At the r²SCAN level, CuAg [P-6m2, #187] shows an average volume per atom of 15 Å³/atom.
At the SevenNet-0 (machine-learned potential) level, CuPdAg4 [Pmmm, #47] (remark: without LO-TO splitting) shows a highest Γ-point phonon frequency of 175 1/cm.
According to MACE-MPA-0 (machine-learned potential), Ba3HfZrTiO9 [P3m1, #156] has an average volume per atom of 14 Å³/atom.
At the SevenNet-l3i5 (machine-learned potential) level, PbIrF6 [R-3, #148] shows an average volume per atom of 18 Å³/atom.
At the AM05 level, Bi2TaNbO8 [P2, #3] shows a calculated Eg of 2.3 eV.
At the r²SCAN level, Cs2MoOBr5 [I4mm, #107] (remark: without LO-TO splitting) shows a highest Γ-point phonon frequency of 978 1/cm.
According to HSE06, Gd3RbTl2S6 [C2/m, #12] has an average volume per atom of 27 Å³/atom.
According to optB88-vdW, HfV4W [F-43m] has an average volume per atom of 15 Å³/atom.
At the PBEsol level, Ga3NSb2 [I-4m2, #119] (in the In3NSb2 lattice) shows a lowest zone-center optical phonon frequency (negative if imaginary) of -159.0 1/cm.
At the r2SCAN+rVV10 level, HfZrPtSe6 [P3m1, #156] (under biaxial strain of +0.5% in the (0001) plane) shows a calculated Eg of 0.3 eV.
According to r²SCAN, Hg2SeS [C2/m] has a formation enthalpy of -0.2 eV atom⁻¹.
At the B1WC level, Cs2LiBiCl6 [Fm-3m, #225] shows a lowest zone-center optical phonon frequency (negative if imaginary) of 26.07 1/cm.
At the HISS level, Tl2SCl6 [Immm, #71] shows a bulk modulus B0 of 16 GPa.
At the PBEsol level, V4ZnC2P [P-6m2, #187] shows a bulk modulus B0 of 195 GPa.
According to MACE-MPA-0 (machine-learned potential), Li2SrTiO4 [I-42m, #121] has a formation enthalpy of -2.8 eV atom⁻¹.
At the SCAN+rVV10 level, Zn4SeTe3 [R3m, #160] shows a calculated smallest valence-to-conduction band gap at the same k-point of 1.048 eV.